Calculated properties

We ran PET-MAD, on structures that it relaxed and DFT didn't on the (021) surface of Ti7SnO16 [P21/m] (remark: on (021), O next to Sn, H to O and Sn) and found that its MLIP activation barrier Ea for dissociation of adsorbed H2O at MLIP-optimized geometries is 0.53 eV and its transition-state energy ETS for dissociative adsorption of H2O (ML force field for both relaxation and energies) is -0.41 eV.
We ran PET-MAD, on structures that it relaxed and DFT didn't on a (110)-oriented surface of PtTi5O12 [P2/c, no. 13] (remark: on (110), O next to Pt, H to O) and found that its MLIP activation barrier Ea for dissociation of adsorbed H2O at MLIP-optimized geometries is 0.20 eV, its transition-state energy ETS for dissociative adsorption of H2O (ML force field for both relaxation and energies) is -1.72 eV and its dissociative adsorption energy of H2O with fragments on neighboring sites, relaxed and evaluated with a machine-learned potential is -1.74 eV.